Computed values

Q: What does B2GP-PLYP-D3(BJ)//ωB97X-D3(BJ) give for the I + F dissociation channel of the isolated IF molecule (remark: not checked against measurements)?
A: The BDE(0 K) is 2.59 eV.

Task: estimate the PBE0-D3(BJ)//ωB97X-D3(BJ) result for the gas-phase dissociation SnH2(py) → SnH(py) + H (py: pyridine) (remark: not checked against measurements).
Answer: BDE(0 K) 2.56 eV

Task: estimate the B2GP-PLYP-D3(BJ)//ωB97X-D3(BJ) result for the gas-phase dissociation SiMe2Ph → SiMePh + CH3 (remark: not checked against measurements).
Answer: BDE(0 K) 2.61 eV

Q: What does ωB97M-V//ωB97X-D3(BJ) give for SnOF → SnO + F (gas phase) (remark: not checked against measurements)?
A: The BDE(0 K) is 3.12 eV.